Calculations on triclinic RhCrLi4O6 (P1, triclinic) with r²SCAN+U shifted to the HSE06 gap yield a n(589 nm) nearly ⊥ ab of 2.48, a real part of the refractive index at 589 nm with the electric field 38° off the b axis of 3.47 and a refractive index n at 12° from [100] (λ = 589 nm) of 3.21.

With r²SCAN, we obtain for hexagonal GaPtHf (P-62c, hexagonal) an interband imaginary permittivity ε″ at 0.5 eV of 27, an interband imaginary permittivity ε″ at 0.75 eV of 12, an interband imaginary permittivity ε″ at 1 eV of 18, an interband imaginary permittivity ε″ at 1.25 eV of 24, an interband imaginary permittivity ε″ at 1.5 eV of 27 and an interband imaginary permittivity ε″ at 2 eV of 25.

Calculations on orthorhombic Bi3Pd2Sr3 (Cmcm, orthorhombic) with r²SCAN+rVV10 yield an average volume per atom of 28.5 A^3/atom.

Calculations on rhombohedral AuCa2P (R3m, rhombohedral) with r²SCAN+rVV10 yield an electron density-of-states effective mass of 1.8 m₀, an effective density of states in the conduction band at 300 K of 6.1e+19 cm^-3, an energy distance from the lowest conduction band to the next of 1.85 eV, an effective mass of holes of 1.6 m₀, a hole DOS effective mass of 5.2 m₀ and a VB effective density of states at 300 K of 3e+20 cm^-3.

With r²SCAN, we obtain for orthorhombic Au3Y2Si (Pmm2, orthorhombic) a calculated energy band gap of 0.00 eV.

Calculations on monoclinic ZnK2SbH (P21/m, monoclinic) with r²SCAN+SOC yield a spin splitting of the valence band of 0.00 meV, a valence-band spin-splitting coefficient α of 0.00 eV Å, a spin splitting ΔCB of 0.00 meV and a conduction band spin splitting parameter αc of 0.00 eV Å.

With r²SCAN+rVV10, we obtain for monoclinic YPm2K3Se6 (C2/m, monoclinic) a b-axis hole effective mass of 0.53 m₀, an a-axis hole effective mass of 0.53 m₀ and a hole effective mass perpendicular to the ab plane of 2.8 m₀.

Calculations on TiNi6Sn (P4/mmm) with r²SCAN yield a per-atom electron population of the occupied Ti(3d) states of 2.9, an occupied Ti 3d band centre relative to EF of -2.72 eV, a per-atom electron population of the occupied Ni(3d) states of 8.9, an occupied Ni 3d band centre relative to EF of -1.98 eV, a per-atom electron population of the occupied Sn(5s) states of 1.5 and an occupied Sn 5s band centre relative to EF of -8.69 eV.